the product complex of the gas-phase abstraction RuH2(PF3)4 + OH → RuH(PF3)4 + H2O (doublet) was studied in ωB97X-D3(BJ), where its r(Ru–H) of the scissile bond equals 4.36 Å, its Ru-H Mayer bond order (bond broken by the reaction) equals 0.00, its O–H distance (bond formed in the reaction) equals 0.96 Å and its Mayer bond order of the O–H bond formed in the reaction equals 0.99.
the gas-phase protolysis RuH2F3 + H2 → RuH3F2 + HF was studied in ωB97X-D3(BJ), where its length of the newly formed Ru–H bond in the first product equals 1.57 Å, its Ru-H Mayer BO (bond formed, product 1) equals 0.68, its charge on Ru in the first product from Hirshfeld population analysis equals 0.59 e, its new H–F bond length in the second product equals 0.93 Å and its MBO of the newly formed H–F bond in product 2 equals 0.97.